| Formula | Symmetry | Case | Functional | Remark | Result |
|---|---|---|---|---|---|
| diamond cubic Si | Fd-3m | Sn on Si's site next to Te on Si's site, in its lowest form at each charge | HSE06 hybrid DFT | - | lowest principal value of the force dipole tensor at defect charge q = 0 (positive when it dilates the crystal) 8.2 eV; second-largest principal component of the elastic dipole tensor for charge state 0 (positive if the defect expands the lattice) 15.4 eV; maximum eigenvalue of the elastic dipole tensor Pij for q = 0 (positive = expansive) 15.4 eV |
| α-Al2O3 | R-3c | C–C complex (C_{O}–C_{O}), lowest-energy configuration for each charge state | DD-r2SCAN | the supercell may bias an open shell's anisotropy; not checked against measurements | lowest principal value of the elastic dipole tensor for q = +1, EF = E_VBM (positive = expansive) 5.7 eV; intermediate principal value of the elastic dipole tensor (positive = expansive) for charge state +1, Fermi level at the VBM 15.2 eV; largest principal value of the elastic dipole tensor in charge state +1 with the Fermi level at the VBM (positive for lattice expansion) 30.5 eV |
| BN | F-43m | C on N's site next to Si on B's site, in its lowest form at each charge | DD-r2SCAN | not checked against measurements | lowest principal value of the elastic dipole tensor for q = +1, EF = E_VBM (positive = expansive) 16.1 eV; intermediate principal value of the elastic dipole tensor (positive = expansive) for charge state +1, Fermi level at the VBM 23.9 eV; largest principal value of the elastic dipole tensor in charge state +1 with the Fermi level at the VBM (positive for lattice expansion) 23.9 eV |
| hexagonal GaN | - | F–Ca complex (F_{N}–Ca_{Ga}), lowest-energy configuration for each charge state | DD-r2SCAN | not checked against measurements | lowest principal value of the elastic dipole tensor for q = -1, EF = E_VBM (positive = expansive) 11.3 eV; intermediate principal value of the elastic dipole tensor (positive = expansive) for charge state -1, Fermi level at the VBM 17.7 eV; largest principal value of the elastic dipole tensor in charge state -1 with the Fermi level at the VBM (positive for lattice expansion) 25.8 eV |